First-principles data

| compound | symmetry | functional | WF [eV] |
|---|---|---|---|
| ThRu2Si2 (116) | I4/mmm | r2SCAN+rVV10 | 3.98 |
| Cu6Ga2Al (10-10) | P-62m | PBEsol | 4.71 |